compound  space group  functional  remark  calculated band gap [eV]
Pa2TeO8  C2/m  r2SCAN meta-GGA  -  2.55
barium lanthanum manganese oxide (BaLa3Mn4O12)  Pmm2  r2SCAN+U  -  0.00
Y6CrGe2S14  P1  HSE06 hybrid DFT  -  1.75
barium chromium tantalum sulfide (Ba2CrTaS6)  Fm-3m  HSE06 hybrid DFT  -  1.26
PdPaF6  P-1  HSE06 hybrid DFT  -  1.95
rubidium manganese technetium oxide (RbMnTc2O8)  P-3  r2SCAN meta-GGA  -  0.00
barium palladium copper germanide (Ba2Pd3CuGe4)  P-4m2  r2SCAN meta-GGA  -  0.00
C16H14K2N6O5  C2  HSE06 hybrid DFT  -  4.10
Sc-Ni-Zn compound ScNi6Zn6  Immm  r2SCAN meta-GGA  -  0.00
GaCl4  C2/m  r2SCAN+rVV10  -  3.22
chromium cobalt nitride (Cr3Co2N)  P4_132  r2SCAN meta-GGA  -  0.00
LiCuIn2S4  I-4  HSE06 hybrid DFT  -  2.00
palladium gold sulfide (Pd8Au2S)  P-1  HSE06 hybrid DFT  -  0.00
ordered Ca3Sb1.5As0.5  P2_1/c  HSE06 hybrid DFT  -  1.52
ZnMnGa4Se8  C2  r2SCAN+rVV10  -  1.98
Au4BiSb3  Pm-3m  HSE06 hybrid DFT  -  0.00
CuTe  P-3m1  HSE06 hybrid DFT  -  0.00
OsBr3Cl2  P-1  HSE06 hybrid DFT  -  1.48
V-Pd-Cu compound V2Pd8Cu  C2/m  r2SCAN meta-GGA  -  0.00
potassium tetraperoxoniobate  I-42m  HSE06 hybrid DFT  -  4.63
NaSrB5O9  P2_1/c  HSE06 hybrid DFT  -  7.08
rubidium chromium titanium telluride (Rb2Cr2TiTe6)  C2/m  HSE06 hybrid DFT  -  0.47
Sc3O2N  Immm  HSE06 hybrid DFT  -  0.00
cesium tin sulfide (Cs2SnS4)  C2/m  HSE06 hybrid DFT  -  2.97
K2BaUF8  I-4m2  HSE06 hybrid DFT  -  3.46
thulium rhodium germanide (Tm2Rh3Ge5)  C2/c  r2SCAN meta-GGA  4f levels left out  0.00
cobalt indium selenide (Co5InSe8)  C2/m  HSE06 hybrid DFT  -  0.36
ordered Sr1.5Ca0.5PuN3  C2/m  r2SCAN meta-GGA  -  0.51
C9H12O4  P-1  HSE06 hybrid DFT  -  4.67
rubidium potassium tin sulfide (RbKSnS3)  P-1  HSE06 hybrid DFT  -  3.40
bismuth iron titanium oxide (Bi7Fe3Ti3O21)  Cm  HSE06 hybrid DFT  -  3.35
C28H29NO5  P1  HSE06 hybrid DFT  -  4.28